Computed values

CsCl-type CoSi / r2SCAN / formation energy per atom -0.35 eV/atom [experiment: CoSi (FeSi type, P213): formation enthalpy = -24 kcal/mol]
tetragonal TiTa$_{2}$Si$_{2}$ (space group P4/mbm, no. 127) / SCAN / electronic DOS in a window of about ±0.2 eV centered on the Fermi energy 0.261 states/eV per atom
tetragonal CuAl$_{2}$AsS$_{2}$ (space group I$\bar{4}$m2, no. 119) / PBEsol / elastic stiffness coefficient c$_{13}$ 66.39 GPa / elastic stiffness coefficient c$_{33}$ 112.1 GPa / elastic stiffness coefficient c$_{44}$ 45.87 GPa / Poisson's ratio from the Hill-averaged bulk and shear moduli 0.312 / longitudinal wave velocity of the polycrystalline aggregate 6.017 km s⁻¹ / shear sound speed (polycrystalline) 3.146 km s⁻¹
K4CdP2 (space group R-3m) / r2SCAN (remark: doubtful: it includes the strain energy of another functional's geometry) / formation energy per atom -0.48 eV/atom